Antisite N on the Si sublattice in beta-Si3N4 (total magnetic moment 1 μB for q = -4 and 0 μB for q = -5) was studied in DFT (r2SCAN) (remark: one charge is never the lowest (negative U); the same atoms are lower as another defect; an unsure charge correction; such barriers missed their lab check, and real ones can be far lower), where its classical thermal barrier for electron capture from the 1D configuration-coordinate model, starting charge state -4 equals 0.06 eV and its Marcus electron-capture barrier, q = -4 equals 0.05 eV.
Within DFT (r2SCAN), Ga on Ti's site next to a vacancy of Ti in α-Ti (space group P63/mmc) (in the lowest form on its migration path) (remark: a rival form or path lies close; the same calculation in PBEsol missed its lab check) is found to have a P_min, lowest principal value of the elastic dipole tensor Pij (P > 0 for expansion) of -9.0 eV, a median of the three elastic dipole tensor eigenvalues (positive when the crystal tends to expand) of -6.2 eV and a maximum eigenvalue of the elastic dipole tensor Pij (positive = expansive) of -5.5 eV.
Within r2SCAN+rVV10, the reaction aniline → C6H6N* + H* (by C-H scission) on clean (111) facet of Pt (1.07 nm² of surface per supercell) (remark: not checked against measurements; its electronic state is in doubt) is found to have a reaction energy from the separated reactants to the adsorbed products, with the surface annealed of -1.84 eV.
the reaction Ru(CH3)Cp(CO)2(g) + 3 N2H4(g) → Ru(s) + 6 HCN(g) + 2 CO(g) + 7 H2(g) was studied in ωB97M(2) with measured sublimation enthalpies (remark: the same calculation in ωB97M-V missed its lab check), where its reaction enthalpy ΔH at T = 298 K equals 5.62 eV.
Rh5Si3 (space group Pbam, orthorhombic) (r²SCAN meta-GGA geometry, axes labelled b, a, c from longest to shortest) was studied in DFT (r2SCAN), where its a-axis ρ₀λ figure of merit in the constant-mean-free-path approximation equals 16.5 ×10⁻¹⁶ Ω m², its b-axis ρ₀λ figure of merit in the constant-mean-free-path approximation equals 27.6 ×10⁻¹⁶ Ω m², its product of bulk resistivity and electron mean free path for current along c, with constant mean free path equals 15.9 ×10⁻¹⁶ Ω m² and its ρλ product (constant mean free path, from the direction-averaged conductivity) equals 18.8 ×10⁻¹⁶ Ω m².
Within transition-state theory on rev-vdW-DF2//r2SCAN+rVV10, the reaction MoCl5 → MoCl4* + Cl* at a full inhibitor layer of acetic acid (bound by AcOH → C2H3O* + O* + ½ H2; 3.9 per nm²) on clean (110) facet of Mo (in-plane cell area 1.54 nm², pressure of the gas 10 Pa) (remark: not checked against measurements; from a constrained structure, not a true saddle; with estimated vibrations) is found to have a decadic logarithm of the reverse reaction rate constant, k in s⁻¹, at 400 °C of 7.3 and a log10 of the reaction probability at 400 °C of -0.1.
Within LDA on r2SCAN geometries, slip by [100] on (001) in CoSi2 (space group Fm-3m) (between atomic planes 1.30 Å apart, under 2% tensile biaxial strain in the plane) (remark: not checked against measurements) is found to have a γ_usf with in-plane atomic positions held fixed and relaxation along the plane normal of 1908 mJ/m².
the gas-phase ion-pair formation e⁻ + SiCpMe2 → SiCpMe⁺ + CH3⁻ + e⁻ was studied in B2GP-PLYP-D3(BJ)//ωB97X-D3(BJ) (remark: not checked against measurements), where its Eth (thermochemical, 0 K) equals 9.29 eV.
The N-N pair (N_O–N_O) in InGaZnO4 (space group P2/m, monoclinic) (Ga and Zn ordered in rows, charge +3, spin 1/2, on the O site with 2 Ga and 2 Zn at a mean 1.99 Å and the O site with 1 Ga and 3 In at a mean 2.15 Å, about Cs symmetry, nucleus: Zn with 3 O at 1.92 to 1.94 Å, 3.22 Å from the atom with the most spin, mean of 2 alike) was studied in hybrid DFT (HSE06), where its quadrupole coupling constant of ⁶⁷Zn equals 47.4 MHz, its η_EFG equals 0.24, its Voronoi spin population of the atom equals 0.016 electrons, its integrated s spin density inside the atomic PAW sphere equals 0.001 electrons, its p-orbital spin population in the atom's PAW sphere equals 0.005 electrons and its atomic d spin population ρd (PAW sphere) equals 0.004 electrons.
Within transition-state theory on rev-vdW-DF2//r2SCAN+rVV10, the reaction C4H10O3P* + H2O → BuPO3H2 + OH* at a full inhibitor layer of butylphosphonic acid (bound by BuPO3H2 + OH* → PC4H10O3* + H2O; 4.5 per nm²) on hydroxylated monoclinic ZrO2(-111), with 4.5 bridging OH per nm² (1.33 nm² cell, gas at 10 Pa) (remark: r2SCAN+rVV10 missed its lab check on layers' densities and losses; a higher saddle may lie on the way; other bonds change too; the reference surface relaxed to a lower form) is found to have a log10 of the net rate per site in s⁻¹ at 150 °C, ignoring competing reactions of -10.0, a log10 of the net rate per site in s⁻¹ at 250 °C, ignoring competing reactions of -6.3, a log10 of the net rate per site in s⁻¹ at 350 °C, ignoring competing reactions of -3.7 and a log10 of the net rate per site in s⁻¹ at 450 °C, ignoring competing reactions of -1.9.
the transition state of the gas-phase protolysis MoO2Br2 + HN(CH3)2 → MoO2(N(CH3)2)Br + HBr (via the spin-singlet route) was studied in ωB97X-D3(BJ), where its length of the breaking Mo–Br bond equals 3.55 Å, its Mayer bond index of the breaking Mo···Br bond equals 0.16, its length of the breaking H–N bond equals 1.38 Å, its Mayer bond index of the breaking H···N bond equals 0.27, its Mo···N separation in the nascent bond equals 1.99 Å and its Mayer bond order of the incipient Mo···N bond equals 0.79.
The extrinsic stacking fault (ESF) on (0001) in AlN (space group P63mc, hexagonal) (image separation of 52 Å) was studied in DFT (r2SCAN) (remark: not checked against measurements), where its calculated BGN equals 0.795 eV, its valence band maximum relative to that of the perfect crystal equals 0.121 eV and its conduction band offset relative to the perfect crystal (positive upward) equals -0.674 eV.